HISS predicts that Ga substituting for In (site 2 of 2) in In3AlSb4 in I-42m (1 in 12) has a computed widest gap near the Fermi level of 1.230 eV and a computed gap between filled and empty levels of 1.230 eV.